First-principles data

- rhombohedral lanthanum aluminate, Ca_Al center: DFT (r2SCAN) QTAIM charge of the Ca atom with the defect in the -1 charge state 1.47 e